Computed values

* cubic intermetallic VIr₃ [Pm3̄m]: PBEsol enthalpy of formation -0.49 eV atom⁻¹
* CaCdCl₄ (calcium cadmium chloride), two-dimensional structure, in the CaZnCl₄ lattice: PBE+D3(BJ) E_vac − E_CBM 3.77 eV